DFT results

GW (G₀W₀@PBE) predicts that VNb (space group Fd-3m) has a density of states within about 0.2 eV of the Fermi energy of 1.683 states/eV per atom and a ⟨vF⟩ of 3.939 10⁵ m/s.